Computed values

Compound; Symmetry; Functional; Width of hyperbolic range [eV]; Mean interband ε2 from 800 to 2500 nm
Er2Cu2In; P4/mbm; DFT (r2SCAN); 0.00; 31